formula & symmetry & functional & V/N [A^3/atom] \\
\hline
AuMg$_8$Pd$_2$Pt$_4$Zn & P2/m & r²SCAN & 15.9 \\